DFT results

rutile germania, vacancy on the oxygen sublattice neighboring aluminum at the germanium position (V_O–Al_Ge), charge 0, spin 1/2, about C2v symmetry, nucleus: O with 3 Ge at 1.88 to 1.91 Å, 3.28 Å from the atom with the most spin, mean of 4 alike by PBEsol on HSE06 geometries (remark: this charge is never the stable one) → isotropic ¹⁷O HFCC -7.71 MHz, anisotropic ¹⁷O hyperfine coupling constant b (A∥ = a + 2b) -1.45 MHz, CQ(¹⁷O) 7.69 MHz, site spin magnetisation (Voronoi-cell integration) 0.009 electrons
baddeleyite (zirconium dioxide), titanium at the zirconium position neighboring gallium at the zirconium position (Ti_Zr–Ga_Zr), charge 0, spin 1/2, about C1 symmetry, nucleus: O with 1 Ga at 1.92 Å, 1 Ti at 2.02 Å and 1 Zr at 2.13 Å, 2.49 Å from the atom with the most spin by r²SCAN on HSE06 geometries (remark: a lower, rearranged state exists; in a test radical the isotropic part was over 25% off the all-electron value) → isotropic ¹⁷O HFCC -16.7 MHz, anisotropic ¹⁷O hyperfine coupling constant b (A∥ = a + 2b) -11.2 MHz
monoclinic hafnia, interstitial lithium atom neighboring yttrium at the hafnium position (Li_i–Y_Hf), charge +1, spin 1/2, about C1 symmetry, nucleus: O with 2 Hf at 2.01 to 2.09 Å and 1 Y at 2.16 Å, 2.9 Å from the atom with the most spin by HSE06 (remark: a lower, rearranged state exists) → isotropic ¹⁷O HFCC -4.09 MHz, anisotropic ¹⁷O hyperfine coupling constant b (A∥ = a + 2b) -4.30 MHz, CQ(¹⁷O) 1.33 MHz, nuclear quadrupole coupling asymmetry η 0.21, site spin magnetisation (Voronoi-cell integration) 0.024 electrons, s-projected spin magnetization within the atom's PAW sphere 0.001 electrons
bixbyite yttria, nitrogen at the oxygen position neighboring hafnium at the yttrium position (N_O–Hf_Y), charge +1, spin 1/2, on the Y site with 6 O at a mean 2.28 Å, about C1 symmetry, nucleus: O with 1 Hf at 2.11 Å and 3 Y at 2.36 to 2.38 Å, 2.77 Å from the atom with the most spin by HSE06 → isotropic ¹⁷O HFCC -18.0 MHz, anisotropic ¹⁷O hyperfine coupling constant b (A∥ = a + 2b) -8.32 MHz, CQ(¹⁷O) 1.08 MHz, nuclear quadrupole coupling asymmetry η 0.31, site spin magnetisation (Voronoi-cell integration) 0.048 electrons, s-projected spin magnetization within the atom's PAW sphere 0.002 electrons
α-aluminum oxide (space group R-3c, #167), carbon at the oxygen position neighboring carbon at the aluminum position (C_O–C_Al), charge 0, spin 1/2, about C1 symmetry, nucleus: O with 4 Al at 1.83 to 2.00 Å, 2.6 Å from the atom with the most spin by DD-PBE0 on HSE06 geometries → isotropic ¹⁷O HFCC -31.9 MHz, anisotropic ¹⁷O hyperfine coupling constant b (A∥ = a + 2b) -8.82 MHz, CQ(¹⁷O) 2.34 MHz, site spin magnetisation (Voronoi-cell integration) 0.053 electrons
monoclinic gallium(III) oxide, lithium at the gallium position neighboring aluminum at the gallium position (Li_Ga–Al_Ga), charge 0, spin 1, on the Ga site with 4 O at a mean 1.84 Å and the Ga site with 6 O at a mean 2.00 Å, about C1 symmetry, nucleus: O with 3 Ga at 1.85 to 2.00 Å, 2.49 Å from the atom with the most spin by PBEsol on HSE06 geometries → isotropic ¹⁷O HFCC -12.4 MHz, anisotropic ¹⁷O hyperfine coupling constant b (A∥ = a + 2b) -14.9 MHz, CQ(¹⁷O) 2.57 MHz, site spin magnetisation (Voronoi-cell integration) 0.185 electrons
ordered Hf0.5Zr0.5O2 (space group Pc, #7), silicon at the hafnium position neighboring carbon at the oxygen position (Si_Hf–C_O), polar orthorhombic phase, Hf and Zr in alternate (001) planes, charge +1, spin 1/2, on the O site with 2 Hf and 1 Zr at a mean 2.11 Å, about C1 symmetry, nucleus: O with 2 Zr at 2.02 to 2.16 Å and 1 Hf at 2.08 Å, 2.78 Å from the atom with the most spin by DD-PBE0 on HSE06 geometries → isotropic ¹⁷O HFCC -8.74 MHz, anisotropic ¹⁷O hyperfine coupling constant b (A∥ = a + 2b) -3.68 MHz, CQ(¹⁷O) 1.51 MHz, site spin magnetisation (Voronoi-cell integration) 0.024 electrons
alpha-quartz silicon dioxide (space group P3221, #154), zirconium at the silicon position neighboring sulfur at the oxygen position (Zr_Si–S_O), charge +3, spin 1/2, about C1 symmetry, nucleus: O with 2 Si at 1.59 to 1.64 Å, 3.88 Å from the atom with the most spin by HSE06 → isotropic ¹⁷O HFCC -3.19 MHz, anisotropic ¹⁷O hyperfine coupling constant b (A∥ = a + 2b) -0.71 MHz, CQ(¹⁷O) -5.69 MHz, nuclear quadrupole coupling asymmetry η 0.21, site spin magnetisation (Voronoi-cell integration) 0.003 electrons, PAW-sphere p spin population of the atom 0.003 electrons